{"formula": "YAlS3", "sg": "Pnma, No. 62", "xc": "r2SCAN meta-GGA", "shear modulus [GPa]": 31, "Young's modulus [GPa]": 81}
{"formula": "ZnAlPS", "sg": "Pmm2, No. 25", "xc": "r2SCAN+rVV10", "net moment [μB per atom]": 0.0}
{"formula": "YCoC2", "sg": "Amm2, No. 38", "xc": "r2SCAN meta-GGA", "energy of formation [eV per atom]": -0.4}
{"formula": "La6N5(2 0 -1)", "sg": "C2/m, No. 12", "xc": "r2SCAN meta-GGA", "surface energy [J/m²]": 0.8}
{"formula": "ordered MgSiAs1.5P0.5", "sg": "C2, No. 5", "xc": "r2SCAN meta-GGA", "volume [Å³ per atom]": 23}
{"formula": "TbMn2Ge2(1 0 3)", "sg": "I4/mmm, No. 139", "xc": "r2SCAN meta-GGA", "work function [eV]": 3.9}
{"formula": "Zr6C2N", "sg": "C2/m", "case": "spin-orbit: if heavy", "xc": "r2SCAN meta-GGA", "logarithmic mean energy of the phonons that couple in r2SCAN, with any correction for spin-orbit coupling [meV]": 19.8, "London penetration depth without defects in r2SCAN, with any correction for spin-orbit coupling [nm]": 61, "coherence length without defects in r2SCAN, with any correction for spin-orbit coupling [nm]": 93, "spread of the superconducting gap over the Fermi surface in r2SCAN, with any correction for spin-orbit coupling [%]": 40, "product of λ and the phonons' mean square energy in r2SCAN, with any correction for spin-orbit coupling [meV²]": 552}
{"formula": "Nd2Ho2Ir3", "sg": "R-3m, No. 166", "xc": "r2SCAN meta-GGA", "energy of formation [eV per atom]": -0.8}
{"formula": "Mg3Fe2O7", "sg": "Cmc21", "xc": "r2SCAN+U", "calculated band gap [eV]": 0.5}
{"formula": "BiNiO3", "sg": "P-1", "xc": "Boltzmann equation in r2SCAN+U", "share of the lattice thermal conductivity that is tunnelling between modes at 300 K by the Boltzmann equation in r2SCAN+U [%]": 12.17, "mean width of the phonons, as a share of their frequency, at 300 K by the Boltzmann equation in r2SCAN+U [%]": 2.75}
{"formula": "MgB2O4 (magnesium metaborate)", "sg": "C2/c, No. 15", "xc": "r2SCAN+rVV10", "shear modulus [GPa]": 108, "Young's modulus [GPa]": 269}
{"formula": "Ho3P2S", "sg": "Immm", "xc": "phonons alone in r2SCAN, at 300 K", "mean free path of electrons at 300 K in r2SCAN [nm]": 14.6}
{"formula": "Li2PdGe", "sg": "F-43m, No. 216", "xc": "DFT (PBEsol)", "bulk modulus [GPa]": 84}
{"formula": "ThAl2(1 1 0)", "sg": "Fd-3m, No. 227", "xc": "r2SCAN meta-GGA", "surface energy [J/m²]": 1.3}
{"formula": "Ba2Hf7O16", "sg": "R-3, No. 148", "xc": "HSE06 hybrid DFT", "calculated band gap [eV]": 5.7}
{"formula": "La4PtTe3", "sg": "Cmmm, No. 65", "xc": "Boltzmann equation in the hybrid HSE06", "remark": "without scattering by electrons; metallic, and in good metals electrons carry most of the heat; the lattice part leaves out scattering by electrons, so may be too high", "ratio of the best direction's lattice thermal conductivity to the worst's at 300 K by the Boltzmann equation in HSE06": 1.46, "lattice thermal conductivity in its worst direction at 300 K by the Boltzmann equation in HSE06 [W/(m K)]": 2.99, "mean lattice thermal conductivity in HSE06 at 300 K [W/(m K)]": 3.6}